{"formula": "Ti₂HfC₃", "sg": "Immm", "case": "single strontium impurity atom", "xc": "DFT-PBEsol", "Hf-site substitutional solution enthalpy of Sr [eV]": 5.50, "enthalpy of solution of Sr substituting for Hf at the solubility limit [eV]": 5.62, "misfit volume of substitutional strontium on the hafnium sublattice [Å3]": 8.9}